single-silanol-terminated (101) surface of α-cristobalite SiO₂ with a hydroxyl density of 4.9 nm⁻², etch step (*O)2(*S)SiF + HF(g) → (*O)2SiF2 + *SH (HF breaking the Si-S back bond; S in place of one of the site's O neighbours), 1.63 nm² cell
functional: r2SCAN+rVV10
remark: charges from the smooth valence density
Bader charge of the reacting Si atom at the transition state: 3.17 e
Bader charge of the reacting S atom at the transition state: -1.12 e
Bader charge of the reacting F atom at the transition state: -0.78 e
Bader charge of the reacting H atom at the transition state: 0.48 e